Simulation summary

ZnGa2SiSb4 (I-42m), carriers: both | PBEsol, with HSE06's band energies | size of the Seebeck coefficient with 10¹⁸ electrons per cm³, by that model 270 μV/K | electrons' density-of-states mass on HSE06's bands 0.27 mₑ | hole mobility from full matrix elements, along the best axis 1400 cm²/(V s) | hole mobility in the basal plane, where the crystal is tetragonal, trigonal or hexagonal 1200 cm²/(V s) | hole mobility along c, where the crystal is tetragonal, trigonal or hexagonal 1400 cm²/(V s) | weighted hole mobility, the mobility times the density-of-states mass to the power 3/2 210 cm²/(V s)
Pt1 S2 (P-3m1), carriers: electrons | PBEsol, with HSE06's band energies | size of the Seebeck coefficient with 10¹⁸ electrons per cm³, by that model 510 μV/K | electrons' density-of-states mass on HSE06's bands 1.94 mₑ